DFT results

compound  system  theory  remark  Gibbs energy of activation at 25 °C taken as the largest increase from the reactants or any preceding minimum [kJ mol⁻¹]
the aqueous cleavage of the Si-Si bond of SiH(SiH3)(OH)-SiH3 (a cluster model of silicon) by acid hydrolysis with H3O⁺  3 further explicit waters, etchant at 1 mol/L, an alternative to the lowest path found, direct path with no adduct  ωB97M-V/SMD//B3LYP-D4  this method missed its lab check; probably too high, as the hydronium must stay beside the bond  154.2
the aqueous cleavage of the Si-O bond of Si(CH2Cl)(OH)2-OSiH3 (a cluster model of a low-k film or a silane's monolayer) by HF with H3O⁺  3 further explicit waters, etchant at 1 mol/L, its parts already together, a second alternative to the lowest path found, associative path  PBE0-D3(BJ)/SMD//B3LYP-D4  this method missed its lab check; the vibrations don't confirm a saddle  81.9